DFT results

monoclinic HfO₂, oxygen-site nitrogen adjacent to hafnium-site tantalum, on the O site with 4 Hf neighbours at a mean 2.20 Å, net spin 1 μB at charge +1 and 0 μB at charge 0, in a metastable form at charge +1
functional: HISS
remark: one charge is never the lowest (negative U); the host also self-traps holes; such barriers missed their lab check, and real ones can be far lower
classical h⁺ capture barrier (CCD curve crossing, q_initial = 0): 0.06 eV
Marcus hole-capture barrier, q = 0: 0.04 eV

otherwise H-covered Si(001)-2×1, band of the rock of SiH3 bonded to Ge (2 modes per cell) at the reacting site after the step SiH3CH3(g) → SiH3* + CH3* (at the two atoms of one dimer (bare Si and bare Ge)), 2.4 nm² cell
functional: r2SCAN+rVV10
remark: the product may have lower forms
mean harmonic wavenumber weighted by IR intensity: 509 cm-1
harmonic vibrational frequency upon H-to-D isotopic substitution: 381 cm-1

AlN(0001), with three F for every four top Al atoms, C atom (bonded to 3 H and N; C-N 1.49 Å) of intact adsorbed HNMe2, coverage 1.00 per nm²
functional: PBEsol ΔSCF on r2SCAN+rVV10 geometries
remark: not checked against measurements; the slab has an unscreened polarization field; a bond of the surface opens
core-level shift of C 1s, referenced to C bonded to 3 H and N in isolated gas-phase HNMe2: 0.24 eV

amorphous In-Ga-Zn oxide (In:Ga:Zn = 3:2:1), O atom (bonded to 2 In and 2 Ga; 2.94 Å from the defect) at an O vacancy (charge 0; the missing O was bonded to 1 In, 1 Ga and 1 Zn; nearest metals Zn at 2.1 Å, In at 2.3 Å, Ga at 2.5 Å, Ga at 2.6 Å and Zn at 3.2 Å)
functional: r2SCAN meta-GGA
remark: such values missed their lab check; a learned potential made the glass
C_Q (e²qQ/h) of ¹⁷O: 3.87 MHz
quadrupole asymmetry parameter η: 0.80